According to r2SCAN meta-GGA, the (110) surface of Nb2WMo6 (C2/m) (8.4 Å film) has an E_vac − EF of 3.97 eV.
At the sX-LDA level, the (0 0 1) facet of weissbergite (thallium antimony disulfide) (P-1) (11.2 Å thin film) shows an E_vac − E_CBM of 3.76 eV.
At the SCAN level, PdBiSe (P213) (remark: doubtful: it includes the strain energy of another functional's geometry) shows a ΔEf of -0.37 eV per atom.
At the SevenNet-l3i5 (machine-learned potential) level, the (001) surface of Ti4SnTe8 (F-43m) (11.2 Å film) shows a surface energy γ of 0.11 J/m².
According to HSE06 hybrid DFT, the (100) surface of TiIrAl2 (I-4m2) (7.8 Å film) has a D(E) averaged from about 0.2 eV below to about 0.2 eV above EF of 0.312 states/eV per atom.
According to N12, Mg4CdHgZn2Se8 (Pm) has a me* of 0.12 m0.
At the r²SCAN+D3(BJ)-ATM level, a neutral Au vacancy in NaAuO2 (Cmcm) (48-atom cell, from the pure elements) shows a formation energy E_f of 3.60 eV.
At the r2SCAN meta-GGA level, HfTi5N4O6 (Cm) shows a unit cell dimension a of 9.920 Å, a b lattice parameter of 3.867 Å and a unit-cell parameter c of 9.892 Å.
According to HISS, the (0 1 0) ordered Sn0.5Ge0.5Te surface (Cm) (4.3 Å thin film) has an E_vac − E_VBM of 4.87 eV.
According to r2SCAN meta-GGA, the (1 1 0) ordered LaIn0.5Ga0.5 surface (P4/mmm) (10.7 Å thin film) has a calculated bandgap of 0.00 eV.
At the r2SCAN meta-GGA level, the neutral Ge_Ru defect in LaRu2GeP (I4mm) (25 atoms/cell) shows a mean radial displacement of the defect's first coordination shell (positive outward) of 0.122 Å and a max. displacement of host atoms of 0.209 Å.
At the HSE03 level, the (11-20) Pb4SSe2Te surface (R3m) (6.5 Å thin film) shows a calculated smallest direct gap of 1.193 eV.
According to r2SCAN meta-GGA, the (0001) Pd3AuBi2Sb6 surface (R-3) (7.4 Å thin film) has a mean nearest-neighbour (NN) spacing of 2.747 Å, a separation of the film's two opposite outermost atomic planes of 7.328 Å and a separation of the closest pair of atoms of 2.684 Å.
According to r2SCAN meta-GGA, Zn substituting for Al (site 3 of 5) in Mo2PtAl9 (R3) (1 in 36) has a unit cell dimension a of 4.919 Å, a unit-cell parameter c of 25.97 Å, a doped-site bond distance d_avg, averaged over the 12 nearest neighbours of 2.786 Å and a change in average atomic volume of -0.112 %.
According to r2SCAN meta-GGA, the Ru_Ir defect in Ir2CoGa4 (R-3m) (on 1 of 8 sublattice sites) has a ΔE_sub of 0.71 eV.
At the HSE06 hybrid DFT level, Cd substituting for In (site 1 of 2) in CsInBr3 (R-3) (1 in 6) (remark: doubtful: it includes the strain energy of another functional's geometry) shows a ΔE_sub of 0.55 eV.
At the GGA-PBEsol level, I substituting for Te in HfTeH2 (R3m) (1 in 16) (remark: doubtful) shows a ΔE_sub of 0.61 eV.
According to GGA-PBEsol, the (0001) surface of MgNiO3 (R-3) (13.5 Å film) has an E_vac − E_CBM of 6.39 eV.
According to GGA-PBEsol, Ti3InN (C2/m) has a D(E) averaged from about 0.4 eV below to about 0.4 eV above EF of 0.695 states/eV per atom.
At the optB88-vdW level, a neutral Pt vacancy in MgPt2Al (I4/mmm) (32-atom cell) shows a D(E) averaged from about 0.4 eV below to about 0.4 eV above EF of 0.312 states/eV per atom.
At the TM level, the Cd_Si defect (site 2 of 2) in alpha-trisilicon tetranitride (on 1 of 12 sublattice sites) (remark: doubtful: it includes the strain energy of another functional's geometry) shows a ΔE_sub of 8.45 eV.
According to DD-RSH-CAM, AgGaSnS4 (I-4) has a calculated max. energy gap near EF of 3.078 eV and a calculated gap between the highest occupied and lowest unoccupied levels of 3.078 eV.
At the r2SCAN meta-GGA level, the neutral O_i defect in CaMg4Rh (Pmma) (48 atoms/cell) shows a D(E) averaged from about 0.4 eV below to about 0.4 eV above EF of 0.485 states/eV per atom.
At the HSE06 hybrid DFT level, the (0 1 0) La2YIn3Te6 surface (C2/m) (6.7 Å thin film) shows an E_vac − E_VBM of 3.85 eV.